r²SCAN gives a substitutional vanadium impurity at the Hf site in C2Hf3Zr [R-3m] (1 in every 12 substituted) an energy of substitution of 0.94 eV.